Relaxed structures from a DFT study of these cases:
- tetrakis(dimethylamido)hafnium adsorbed on a full inhibitor layer of octylphosphonic acid (bound by OctPO3H2 + OH* → PC8H18O3* + H2O; 4.1 per nm²) on amorphous SiO2 with 4.1 OH per nm²
- the reaction [C8H17O3P]H* + Hf(NMe2)4 → [C8H17O3P]Hf(NMe2)3* + HNMe2 (Hf(NMe2)4 = tetrakis(dimethylamido)hafnium) at a full inhibitor layer of octylphosphonic acid (bound by OctPO3H2 + OH* → PC8H18O3* + H2O; 4.1 per nm²) on amorphous SiO2 with 4.1 OH per nm²
- tetrakis(dimethylamido)hafnium adsorbed on a full inhibitor layer of octylphosphonic acid (bound by OctPO3H2 + OH* → PC8H18O3* + H2O; 4.1 per nm²), less one molecule per cell, on amorphous SiO2 with 4.1 OH per nm²
- the reaction [C8H17O3P]H* + Hf(NMe2)4 → [C8H17O3P]Hf(NMe2)3* + HNMe2 (Hf(NMe2)4 = tetrakis(dimethylamido)hafnium) at a full inhibitor layer of octylphosphonic acid (bound by OctPO3H2 + OH* → PC8H18O3* + H2O; 4.1 per nm²), less one molecule per cell, on amorphous SiO2 with 4.1 OH per nm²
- the reaction O-H* + Hf(NMe2)4 → O-Hf(NMe2)3* + HNMe2 (Hf(NMe2)4 = tetrakis(dimethylamido)hafnium) at a full inhibitor layer of octylphosphonic acid (bound by OctPO3H2 + OH* → PC8H18O3* + H2O; 4.1 per nm²), less one molecule per cell, on amorphous SiO2 with 4.1 OH per nm²

They can include metastable forms and reference structures, such as a clean host or a free molecule. Learned potentials proposed many of the starting structures, and made any amorphous part.

A slab (C46H114HfN3O70P5Si29), relaxed in r2SCAN+rVV10 with the first 34 atoms held:
268
Lattice="12.0481 0 0 -0.1842 12.0409 0 0 0 37.5" pbc="T T F"
H 6.495 8.504 6
H 1.397 2.37 6.221
H 5.891 4.253 6.189
H 11.44 11.547 6.236
O 0.269 11.591 6.618
O 0.771 2.226 6.933
O 8.161 3.645 7.092
H 10.633 4.226 7.212
Si 6.606 3.958 7.436
Si 6.571 8.685 7.449
Si 0.771 0.764 7.654
O 7.192 10.182 7.743
H 2.94 4.14 7.884
Si 9.444 3.98 8.027
O 5.941 2.668 8.148
O 7.549 7.546 8.092
O 5.076 8.57 8.086
O 2.237 0.405 8.21
O 6.488 5.182 8.481
O 9.145 0.083 8.704
O 11.695 0.874 8.784
O 9.067 5.368 8.81
O 3.884 10.753 8.875
O 9.703 2.679 8.951
Si 7.654 6.183 8.968
Si 7.948 10.878 9.001
Si 3.326 0.06 9.347
Si 10.2 1.178 9.301
Si 4.285 9.267 9.312
O 8.806 9.659 9.647
O 2.968 8.441 9.835
O 6.863 11.426 10.101
O 5.329 9.28 10.562
O 2.308 11.819 10.685
Si 3.01 4.272 9.322
O 3.028 5.874 9.425
O 4.479 1.163 9.665
Si 5.376 2.519 9.685
O 4.379 3.743 9.992
O 1.795 3.558 10.127
Si 2.83 7.002 10.524
O 7.378 6.421 10.568
O 10.293 1.054 10.907
O 6.516 2.667 10.858
O 1.357 6.765 11.156
Si 9.199 9.497 11.211
O 10.686 10.033 11.441
O 11.73 3.177 11.552
Si 1.293 3.262 11.645
O 4.113 6.989 11.559
O 9.014 7.999 11.735
Si 7.087 11.481 11.697
O 9.052 3.15 11.773
Si 4.946 8.388 11.887
Si 10.438 2.295 11.954
Si 7.694 7.094 12.027
Si 1.983 0.269 12.13
O 7.822 0.878 12.126
Si 7.601 2.476 12.064
O 8.193 10.398 12.092
O 1.986 1.901 12.217
O 0.291 11.821 12.329
O 6.367 7.965 12.487
O 1.661 4.566 12.569
Si 1.058 6.078 12.595
O 5.778 11.182 12.607
H 4.779 5.623 12.691
O 3.901 9.174 12.83
Si 11.399 10.599 12.772
O 11.559 6.096 13.101
O 5.232 4.905 13.172
O 2.679 11.527 13.243
O 8.008 6.223 13.32
O 0.189 9.32 13.301
O 10.681 1.775 13.452
O 7.295 2.855 13.635
O 1.813 7.111 13.604
Si 3.256 10.18 13.925
O 10.373 11.188 13.872
Si 5.799 11.302 14.231
Si 1.026 8.37 14.296
Si 10.311 0.631 14.557
O 6.103 0.799 14.603
P 5.303 4.994 14.747
Si 11.215 6.251 14.699
O 7.094 10.425 14.734
O 8.716 0.832 14.805
Si 7.397 1.745 14.829
H 4.6 7.282 14.751
O 2.199 9.353 14.841
O 4.483 10.644 14.868
H 1.975 1.44 15.04
H 3.276 6.143 14.96
Si 8.038 6.417 15.02
O 9.681 6.324 15.073
O 7.523 8.041 15.091
O 6.774 5.328 15.177
C 4.293 6.373 15.282
O -0.057 7.604 15.25
H 3.616 0.908 15.421
O 4.925 3.709 15.381
O 11.885 4.916 15.369
C 2.722 1.376 15.838
P 7.414 9.376 15.827
O 11.12 0.73 15.905
H 9.735 9.643 16.033
H 2.968 2.406 16.1
H 0.019 10.268 16.282
O 7.284 2.287 16.382
H 4.898 2.713 16.639
H 8.81 11.021 16.607
C 8.882 9.928 16.657
O 0.659 3.055 16.827
O 10.258 3.62 16.814
P 11.707 4.158 16.758
O 8.073 6.428 16.849
C 4.345 6.569 16.796
H 3.533 8.567 16.811
O 6.205 9.327 16.81
N 2.199 0.602 16.957
H 6.407 4.266 17.032
H 5.357 6.858 17.084
H 2.344 7.311 17.085
H 6.024 10.251 17.141
H 3.678 11.344 17.062
O 6.296 12.021 17.23
H 4.147 5.608 17.273
C 3.373 7.615 17.323
H 1.28 9.623 17.343
C 0.226 9.942 17.307
O 5.059 2.14 17.445
Hf 0.298 0.93 17.517
P 6.456 1.448 17.486
H 11.67 9.041 17.503
H 9.645 4.071 17.558
H 0.807 5.989 17.651
H 11.117 6.211 17.684
C 2.968 11.862 17.718
O 6.463 4.719 17.889
C 11.917 5.497 17.928
P 7.779 5.576 18.097
C 9.104 9.501 18.114
H 9.229 8.415 18.166
N -0.056 11.012 18.24
H 2.438 11.112 18.308
H 3.747 0.423 18.415
H 10.058 9.956 18.377
O 8.921 4.705 18.532
C 3.507 7.83 18.832
H 4.449 8.359 19.035
H 7.116 9.478 18.985
H 7.883 11.045 18.985
C 7.109 1.816 19.104
H 6.415 7.217 19.051
C 8.076 9.978 19.134
H 8.089 1.341 19.184
H 7.25 2.892 19.205
H 2.711 8.505 19.167
N 0.092 1.661 19.44
C 11.893 5.21 19.426
H 4.326 5.915 19.404
H 2.581 5.961 19.381
C 7.28 6.657 19.418
H 10.052 1.638 19.479
H 8.083 7.377 19.572
C 0.101 10.537 19.594
H 2.166 1.811 19.737
H 11.045 4.573 19.678
H 0.753 4.671 19.713
C 3.467 6.548 19.656
H 0.514 7.22 19.8
H 11.517 9.657 19.8
H 1.137 10.217 19.813
H 10.829 7.005 19.9
H 5.136 1.633 19.964
H 6.104 0.174 20.069
C 6.145 1.264 20.166
C 10.904 1.727 20.162
C 11.787 6.536 20.171
C 1.232 1.837 20.308
H -0.16 11.317 20.31
H 6.428 5.005 20.541
H 9.088 8.784 20.627
C 8.529 9.727 20.573
H 10.78 2.683 20.702
C 6.959 5.942 20.736
H 1.196 2.803 20.84
H 10.807 0.93 20.922
H 9.244 10.498 20.885
H 1.292 1.055 21.086
H 8.806 4.909 21.199
C 3.465 6.784 21.161
H 6.65 8.896 21.181
H 6.257 6.572 21.29
H 4.31 7.433 21.429
H 8.28 0.374 21.459
H 2.566 7.341 21.452
C 7.354 9.66 21.54
H 6.798 10.605 21.513
C 6.532 1.632 21.598
H 8.644 2.078 21.593
H 4.426 4.919 21.616
C 8.167 5.689 21.629
H 2.685 4.857 21.713
C 11.891 6.457 21.686
H 8.78 6.6 21.663
H 6.35 2.7 21.762
H 0.386 8.525 21.767
C 7.975 1.296 21.967
C 3.551 5.484 21.954
H 0.803 6.01 21.967
H 11.117 5.792 22.086
H 10.753 8.229 22.138
H 5.85 1.103 22.274
C 11.768 7.844 22.308
H 0.296 10.566 22.726
H 8.306 8.401 23.003
C 7.737 9.34 22.976
H 7.234 4.359 23.055
C 7.749 5.328 23.05
H 9.998 0.004 23.162
H 7.009 6.062 23.395
H 8.415 10.112 23.361
C 8.186 1.117 23.466
C 3.635 5.696 23.459
H 5.833 8.481 23.466
H 10.264 1.666 23.648
H 9.667 4.589 23.711
H 4.504 6.307 23.719
H 7.532 0.307 23.819
C 9.63 0.789 23.835
H 2.748 6.21 23.835
C 0.036 7.908 23.795
H 1.653 10.145 23.771
C 0.588 10.395 23.765
H 1.091 7.649 23.948
C 6.527 9.216 23.893
H 5.983 10.168 23.906
H 7.857 2.021 23.99
H 3.723 4.748 23.993
C 8.902 5.304 24.042
H 9.385 6.289 24.036
H 11.503 7.146 24.327
H 10.747 9.514 24.318
H 0.467 11.341 24.296
C 11.815 9.282 24.409
C 9.809 0.324 25.278
H 7.417 7.843 25.308
C 6.899 8.805 25.309
H 10.854 0.042 25.436
H 9.04 11.45 25.43
H 8.138 3.903 25.471
C 8.467 4.947 25.459
H -0.019 9.245 25.482
H 7.589 5.544 25.735
H 7.572 9.536 25.767
H 6.019 8.712 25.949
H 9.969 7.242 26
H 10.504 4.739 26.125
H 9.955 2.295 26.168
C 9.407 1.362 26.317
H 8.341 1.594 26.266
C 9.564 5.158 26.504
C 9.764 6.623 26.876
H 9.617 1.009 27.329
H 9.322 4.591 27.407
H 8.867 7.024 27.355
H 10.597 6.749 27.569

A slab (C40H97O70P5Si29), relaxed in r2SCAN+rVV10 with the first 34 atoms held:
241
Lattice="12.0481 0 0 -0.1842 12.0409 0 0 0 35" pbc="T T F"
H 6.495 8.504 6
H 1.397 2.37 6.221
H 5.891 4.253 6.189
H 11.44 11.547 6.236
O 0.269 11.591 6.618
O 0.771 2.226 6.933
O 8.161 3.645 7.092
H 10.633 4.226 7.212
Si 6.606 3.958 7.436
Si 6.571 8.685 7.449
Si 0.771 0.764 7.654
O 7.192 10.182 7.743
H 2.94 4.14 7.884
Si 9.444 3.98 8.027
O 5.941 2.668 8.147
O 7.549 7.546 8.092
O 5.076 8.57 8.086
O 2.237 0.405 8.21
O 6.488 5.182 8.481
O 9.145 0.083 8.704
O 11.695 0.874 8.784
O 9.067 5.368 8.81
O 3.884 10.753 8.875
O 9.703 2.679 8.951
Si 7.654 6.183 8.968
Si 7.948 10.878 9.001
Si 3.326 0.06 9.346
Si 10.2 1.178 9.301
Si 4.285 9.267 9.312
O 8.806 9.659 9.647
O 2.968 8.441 9.835
O 6.863 11.426 10.101
O 5.329 9.28 10.562
O 2.308 11.819 10.685
Si 3.002 4.292 9.327
O 2.989 5.887 9.455
O 4.475 1.166 9.666
Si 5.366 2.524 9.687
O 4.374 3.752 9.982
O 1.79 3.582 10.141
O 7.329 6.437 10.537
Si 2.853 7.018 10.567
O 10.265 1.058 10.906
O 6.477 2.652 10.9
Si 9.213 9.467 11.203
O 1.404 6.827 11.263
O 10.717 9.971 11.407
O 11.689 3.204 11.491
Si 1.253 3.297 11.645
O 4.147 7.01 11.557
O 8.994 7.97 11.738
Si 7.106 11.456 11.7
O 9 3.153 11.797
Si 10.408 2.328 11.912
Si 4.948 8.394 11.904
Si 7.649 7.087 11.98
Si 2.002 0.302 12.128
O 7.817 0.858 12.145
Si 7.564 2.45 12.104
O 8.246 10.405 12.086
O 1.958 1.934 12.217
O 0.303 11.848 12.272
O 6.398 8.019 12.501
O 1.548 4.584 12.606
Si 1.06 6.133 12.687
Si 11.472 10.578 12.691
O 5.842 11.118 12.663
O 3.887 9.201 12.831
O 11.54 6.266 13.128
O 7.894 6.047 13.176
O 0.358 9.355 13.174
O 2.703 11.587 13.272
O 10.691 1.807 13.403
O 7.259 2.775 13.696
O 1.829 7.102 13.758
O 10.439 11.162 13.804
Si 3.284 10.22 13.938
Si 1.074 8.448 14.303
Si 5.885 11.179 14.29
Si 10.382 0.609 14.441
O 3.935 4.744 14.414
Si 11.005 6.621 14.64
O 6.213 0.651 14.744
O 8.818 0.79 14.828
H 3.043 4.499 14.786
O 6.105 5.888 14.758
Si 7.834 6.378 14.803
O 9.47 6.975 14.769
O 7.164 10.267 14.785
Si 7.455 1.664 14.886
O 2.216 9.435 14.892
O 4.529 10.586 14.899
O 11.921 7.87 15.238
P 4.862 5.398 15.476
H 4.079 7.617 15.539
O 7.289 7.868 15.477
O 11.343 5.322 15.555
O 11.342 0.682 15.73
O 1.635 4.258 15.661
H 9.638 10.395 15.766
P 7.554 9.302 15.943
H 3.684 1.736 16.045
O 8.149 5.249 15.968
H 11.54 1.563 16.102
H 9.795 8.697 16.058
H 2.808 0.203 16.163
C 3.998 6.772 16.228
H 2.941 6.49 16.261
O 7.391 2.217 16.423
P 0.379 4.534 16.385
C 9.259 9.585 16.385
O 5.142 4.32 16.545
C 3.385 0.94 16.731
O 11.619 3.236 16.757
H 4.291 0.447 17.091
H 10.701 3.56 17.132
O 6.623 9.564 17.143
H 5.931 4.467 17.192
H 3.896 9.203 17.422
H 6.61 10.57 17.414
H 1.646 1.936 17.474
P 8.369 5.078 17.524
C 4.492 7.15 17.623
H 5.568 7.347 17.604
O 6.639 12.01 17.565
H 9.66 0.867 17.66
H 0.982 6.447 17.669
H 9.465 7.168 17.656
P 7.357 1.341 17.774
O 9.576 4.223 17.76
H 11.641 10.19 17.767
C 2.551 1.479 17.881
C 0.539 5.474 17.904
H 11.188 8.511 17.934
C 9.506 9.852 17.874
O 7.064 4.581 18.135
C 3.769 8.388 18.142
H 9.278 10.893 18.096
H 11.554 5.659 18.216
C 8.689 6.681 18.249
H 7.782 7.288 18.179
H 2.69 8.18 18.183
H 9.3 2.443 18.33
H 4.342 6.302 18.296
C 10.938 9.523 18.281
H 1.628 11.555 18.342
C 9.027 1.389 18.385
H 3.1 2.276 18.394
H 11.784 1.718 18.528
H 8.824 9.26 18.486
H 6.681 3.158 18.632
O 6.459 2.173 18.733
H 11.544 0.016 18.774
C 2.178 0.395 18.889
H 2.372 4.906 18.917
H 1.126 3.678 18.964
C 1.294 4.756 19.031
C 11.774 0.947 19.3
H 3.088 0.072 19.409
C 4.242 8.847 19.516
H 5.304 9.119 19.462
H 0.796 8.304 19.615
C 9.129 6.522 19.722
C 9.257 0.895 19.814
H 10.16 6.877 19.825
C 11.134 9.581 19.791
H 3.706 9.765 19.781
C 1.118 0.813 19.909
H 8.931 11.852 19.874
H 9.163 5.462 19.995
H 1.202 9.951 20.033
C 0.481 9.153 20.234
H 10.911 10.584 20.164
C 10.667 1.26 20.308
H 10.395 8.922 20.262
H 1.415 1.757 20.382
C 0.816 5.247 20.393
H 0.894 6.339 20.434
H 8.11 8.295 20.43
H 8.51 1.338 20.479
H 11.793 5.02 20.481
H 4.699 6.959 20.473
H 10.697 2.328 20.557
H 3.016 7.43 20.579
C 4.041 7.822 20.627
H 1.074 0.075 20.719
H 7.241 6.798 20.715
C 8.242 7.246 20.726
H 10.856 0.722 21.246
H 1.556 3.558 21.511
C 1.548 4.651 21.588
H 2.598 4.968 21.575
C 0.545 8.736 21.699
H 11.921 7.882 21.848
H 1.55 8.368 21.93
C 4.301 8.404 22.01
H 5.325 8.795 22.048
C 8.832 7.189 22.13
H 9.795 7.716 22.133
H 3.645 9.27 22.169
H 9.06 6.147 22.38
H 11.202 10.158 22.54
H 0.826 10.689 22.564
C 0.181 9.815 22.71
H 7.558 8.762 22.839
H 11.899 4.735 22.901
C 0.9 5.059 22.905
H 0.874 6.154 22.972
H 4.75 6.535 22.974
H 3.073 7.019 23.102
C 4.099 7.403 23.14
C 7.931 7.796 23.198
H 7.05 7.157 23.329
H 1.587 3.41 24.11
C 1.587 4.506 24.146
H 2.641 4.812 24.148
C 0.322 9.301 24.137
H 11.74 8.42 24.294
H 1.354 9.001 24.341
H 9.406 8.764 24.428
H 10.022 6.364 24.48
C 4.372 7.997 24.515
C 8.622 8.005 24.543
H 5.396 8.371 24.583
H 3.705 8.838 24.718
H 0.038 10.053 24.875
C 9.235 6.744 25.141
H 8.468 5.96 25.189
H 4.232 7.261 25.309
H 7.901 8.421 25.257
H 11.916 4.668 25.423
C 0.92 4.977 25.433
H 0.911 6.073 25.45
C 9.818 6.985 26.528
H 10.582 7.766 26.497
H 1.601 3.357 26.706
C 1.6 4.45 26.689
H 2.641 4.779 26.738
H 10.282 6.084 26.934
H 9.043 7.309 27.227
H 1.099 4.797 27.594

A slab (C48H121HfN4O70P5Si29), relaxed in r2SCAN+rVV10 with the first 34 atoms held:
278
Lattice="12.0481 0 0 -0.1842 12.0409 0 0 0 37.5" pbc="T T F"
H 6.495 8.504 6
H 1.397 2.37 6.221
H 5.891 4.253 6.189
H 11.44 11.547 6.236
O 0.269 11.591 6.618
O 0.771 2.226 6.933
O 8.161 3.645 7.092
H 10.633 4.226 7.212
Si 6.606 3.958 7.436
Si 6.571 8.685 7.449
Si 0.771 0.764 7.654
O 7.192 10.182 7.743
H 2.94 4.14 7.884
Si 9.444 3.98 8.027
O 5.941 2.668 8.148
O 7.549 7.546 8.092
O 5.076 8.57 8.086
O 2.237 0.405 8.21
O 6.488 5.182 8.481
O 9.145 0.083 8.704
O 11.695 0.874 8.784
O 9.067 5.368 8.81
O 3.884 10.753 8.875
O 9.703 2.679 8.951
Si 7.654 6.183 8.968
Si 7.948 10.878 9.001
Si 3.326 0.06 9.347
Si 10.2 1.178 9.301
Si 4.285 9.267 9.312
O 8.806 9.659 9.647
O 2.968 8.441 9.835
O 6.863 11.426 10.101
O 5.329 9.28 10.562
O 2.308 11.819 10.685
Si 3.014 4.284 9.323
O 3.041 5.883 9.421
O 4.481 1.159 9.666
Si 5.376 2.515 9.699
O 4.377 3.738 9.99
O 1.788 3.594 10.134
O 7.309 6.441 10.526
Si 2.873 7.005 10.535
O 10.246 1.058 10.906
O 6.463 2.631 10.943
O 1.408 6.799 11.182
Si 9.191 9.457 11.206
O 10.691 9.972 11.414
O 11.671 3.195 11.471
O 4.148 7.001 11.549
Si 1.234 3.291 11.629
O 8.977 7.959 11.742
Si 7.092 11.455 11.706
O 8.974 3.149 11.836
Si 10.387 2.328 11.914
Si 4.942 8.388 11.897
Si 7.63 7.073 11.973
Si 1.988 0.299 12.122
O 8.217 10.387 12.09
O 7.82 0.844 12.173
O 1.944 1.932 12.207
Si 7.546 2.433 12.165
O 0.285 11.852 12.247
O 6.386 8.01 12.503
O 1.517 4.58 12.59
Si 1.035 6.13 12.603
Si 11.458 10.587 12.684
O 5.821 11.142 12.672
O 3.872 9.196 12.812
O 11.504 6.318 12.964
O 7.851 5.996 13.138
O 0.346 9.364 13.159
O 2.668 11.575 13.279
O 10.685 1.807 13.401
O 1.805 7.083 13.687
O 7.256 2.733 13.773
O 10.447 11.173 13.816
Si 3.262 10.201 13.926
Si 1.051 8.416 14.258
Si 5.873 11.167 14.302
O 3.963 4.583 14.394
Si 10.384 0.62 14.452
Si 10.975 6.571 14.496
O 6.115 5.761 14.74
O 9.446 6.908 14.676
O 6.218 0.617 14.822
H 3.07 4.337 14.754
Si 7.804 6.325 14.77
O 7.144 10.23 14.761
O 8.833 0.791 14.872
O 2.197 9.391 14.869
O 4.506 10.569 14.889
Si 7.457 1.635 14.992
O 11.888 7.795 15.157
O 11.355 5.182 15.259
H 4.009 7.447 15.353
O 7.233 7.82 15.379
H 9.751 9.969 15.42
P 4.872 5.267 15.461
O 1.602 4.081 15.643
O 11.376 0.732 15.716
P 7.559 9.233 15.881
H 3.415 0.876 16.045
O 8.17 5.321 16.033
H 11.535 1.624 16.077
H 2.907 6.333 16.136
C 3.95 6.661 16.111
H 9.66 8.379 16.085
C 9.296 9.392 16.225
P 0.327 4.51 16.254
O 7.412 2.156 16.556
O 5.168 4.242 16.559
O 11.527 3.309 16.807
C 3.904 0.833 17.023
H 4.657 1.621 17.038
H 1.235 0.14 17.067
H 3.643 9.174 17.146
O 6.691 9.49 17.128
H 4.236 11.913 17.095
H 10.65 3.701 17.22
H 6.026 4.349 17.216
H 1.001 6.572 17.156
H 6.823 10.512 17.403
O 7.207 11.834 17.421
H 9.948 1.238 17.548
C 4.373 7.185 17.479
H 5.425 7.481 17.465
P 8.309 5.156 17.593
C 0.493 5.701 17.577
C 9.704 9.88 17.616
H 9.801 10.965 17.609
H 11.091 8.218 17.674
H 11.874 9.768 17.712
H 11.525 6.021 17.826
P 7.612 1.208 17.861
O 9.606 4.461 17.892
H 2.465 8.105 17.882
C 3.528 8.386 17.897
H 1.987 11.006 17.964
C 1.567 12.02 18.019
C 2.882 0.987 18.135
H 2.458 1.997 18.097
O 7.039 4.485 18.09
H 9.167 7.361 18.111
C 11.005 9.224 18.096
H 4.283 6.379 18.211
H 7.41 7.267 18.292
H 8.912 9.648 18.334
C 9.3 1.501 18.388
H -0.018 1.956 18.515
H 9.371 2.583 18.519
C 8.348 6.733 18.466
H 1.704 4.214 18.61
H 4.49 3 18.661
C 1.204 5.164 18.826
H 11.759 11.443 18.893
O 6.679 1.667 18.983
H 3.367 0.893 19.118
H 4.008 4.649 19.059
H 1.998 5.86 19.112
C 0.734 0.045 19.153
H 4.915 9.305 19.242
C 3.882 8.948 19.27
C 0.192 1.434 19.45
C 4.287 3.681 19.481
H 3.259 9.828 19.467
H 9.702 11.772 19.487
H 0.67 7.789 19.628
C 11.039 9.117 19.616
H 6.075 11.084 19.646
C 9.735 0.794 19.676
H 6.237 4.044 19.681
H 11.602 4.168 19.789
H 10.263 8.405 19.916
H 0.958 2.031 19.959
C 0.25 4.986 20.001
C 8.515 6.407 19.964
H 7.724 10.529 19.958
H 3.455 3.298 20.071
H 11.679 5.885 20.09
H 1.074 9.432 20.076
H 10.751 10.071 20.066
H 0.979 11.67 20.075
H 8.004 5.463 20.183
H 9.571 6.212 20.17
C 0.314 8.653 20.2
C 10.984 1.407 20.316
N 5.482 3.791 20.331
H 4.506 7.184 20.312
H 2.777 7.421 20.323
H 8.925 0.834 20.409
C 3.734 7.949 20.413
C 6.774 10.812 20.441
H 10.745 2.431 20.616
H 6.92 7.642 20.728
H 8.487 8.408 20.821
H 5.695 5.822 20.897
C 7.98 7.446 20.942
H 6.388 9.908 20.934
Hf 6.228 1.673 21.069
H 8.741 3.099 21.115
H 11.195 0.859 21.246
H 1.658 3.914 21.228
C 0.973 4.763 21.318
C 5.335 4.878 21.31
H 4.3 11.235 21.265
N 6.947 11.894 21.376
H 1.606 5.637 21.52
H 2.661 11.859 21.472
H 4.284 5.007 21.568
C 0.191 8.267 21.672
N 4.391 1.212 21.822
H 11.486 7.473 21.767
C 3.822 8.576 21.798
H 4.722 9.196 21.865
H 2.979 9.265 21.932
C 3.689 11.905 21.865
H 1.132 7.831 22.024
H 2.498 2.127 22.06
H 8.798 11.126 22.051
C 8.577 3.105 22.201
H 5.897 4.654 22.216
H 10.913 9.86 22.28
H 11.627 3.542 22.413
C 8.13 6.947 22.373
C 7.836 11.505 22.444
C 3.501 2.111 22.518
N 7.255 2.621 22.53
H 3.882 3.133 22.531
H 8.735 4.14 22.538
C 0.041 4.532 22.5
H 11.264 5.256 22.463
H 7.589 5.999 22.464
H 0.565 10.2 22.545
H 9.185 6.703 22.554
C 11.856 9.408 22.606
H 9.369 2.489 22.656
H 2.997 6.89 22.868
H 4.746 6.964 22.882
H 3.664 11.504 22.892
C 3.844 7.582 22.952
H 8.231 0.31 23.099
H 6.716 8.396 23.093
H 7.406 10.698 23.054
C 7.626 7.901 23.451
H 3.362 1.8 23.566
H 8.362 8.696 23.613
C 0.743 4.65 23.846
C 6.944 2.784 23.93
H 1.62 3.989 23.863
H 1.131 5.671 23.96
C 11.711 8.927 24.044
H 10.943 8.151 24.111
H 5.955 2.382 24.154
H 6.962 3.845 24.23
C 3.811 8.276 24.306
H 0.597 8.491 24.409
H 2.914 8.893 24.405
H 4.674 8.937 24.425
H 7.673 2.264 24.571
H 8.846 5.687 24.643
H 6.491 6.493 24.614
H 11.429 9.735 24.722
C 7.319 7.198 24.772
H 11.533 3.29 24.932
C 11.888 4.323 25.027
H 10.995 4.957 24.979
H 3.822 7.562 25.132
C 8.502 6.438 25.362
H 9.34 7.129 25.508
H 6.958 7.929 25.504
H 1.419 3.881 26.447
C 0.53 4.512 26.371
H 7.336 5.049 26.548
H 0.851 5.549 26.5
C 8.163 5.752 26.677
H 9.015 5.195 27.071
H 11.919 4.261 27.204
H 7.861 6.48 27.434
